Simulation summary

formula & space group & method & remark & result \\
\hline
trigonal LiMg$_{2}$Hf$_{9}$N$_{12}$ & P$\bar{3}$m1, no. 164 & r2SCAN & - & magnetic moment per atom 0.00 μ_B/atom \\
tetragonal Sm$_{2}$Zr$_{2}$O$_{5}$SeS & P4/nmm, no. 129 & HSE06 & 4f levels left out & theoretical band gap E$_{g}$ 2.66 eV \\